DFT results

## reactant complex of the gas-phase reaction Ru(cyclo[CHCHCHCHN])(EtCp) + Si(OH)(NH2)3 → Ru(cyclo[CHCHCHCHN])(OSi(NH2)3) + EtCpH, singlet; second reactant: a molecular model of a silanol on nitride; surface modeled: silicon nitride; EtCpH: 1-ethylcyclopentadiene
ωB97M-V//ωB97X-D3(BJ) results
remark: not checked against measurements
ΔH(298 K) relative to separated reactants: -38.5 kJ/mol

## reactant-complex minimum on the gas-phase potential energy surface for C6H5NH2 + SiF(OSiH3)3 → HF + Si(OSiH3)3(NHC6H5), singlet; second reactant: a molecular model of a fluoride; surface modeled: silica
PBE0-D3(BJ)//ωB97X-D3(BJ) results
remark: not checked against measurements
ΔH(298 K) relative to separated reactants: -31.7 kJ/mol